DFT results

free-standing wz-AlN(0001) (bulk space group P6_3mc, thickness of 2 cation layers), 2×2 cell, with 3 × (OH⁻ added on the positive face and H⁺ added on the negative face) per 33 Å² cell, faces named by its polarization as cut
functional: r2SCAN+rVV10
remark: not checked against measurements; the film left that phase as it relaxed, and what it became depends on the search; the phase may yet survive in DFT
excess stress per surface in the direction of the 6.20 Å cell edge (positive values tensile): 2.36 N/m
excess stress per surface transverse to the 6.20 Å cell edge (positive values tensile): 2.41 N/m
excess shear stress abs(σ12) per slab surface (axis 1 along the 6.20 Å lattice vector): 0.12 N/m